| compound | space group | system | theory | result |
|---|---|---|---|---|
| In3Sc2YN6 | #8 | - | PBE | V/N 12.8 A^3/atom |
| VSnS4 | - | free-standing 2D crystal | PBEsol | WF 6.04 eV |
| SnSi5Ge6 | #5 | ε_[010] = +1%, uniaxial | HSE06@PBE | theoretical band gap 0.94 eV |
| AgCuB2C2 | #164 | - | r²SCAN | average DOS within approximately ±0.2 eV of the Fermi level 0.152 states/eV per atom |
| ordered In0.5Ga0.5N | #31 | - | MACE-MPA-0 (machine-learned potential) | V/N 13.7 A^3/atom |
| ordered Cd0.5Zn0.5S | #46 | -3% (100) biaxial strain | PBE | theoretical band gap 1.37 eV |
| In2AlP2Sb | Imm2 | - | HSE06@PBE | theoretical band gap 0.96 eV |
| WMo3S6Se2 | Pm | - | LDA | reciprocal of the direction-averaged inverse hole effective mass 0.738 mₑ |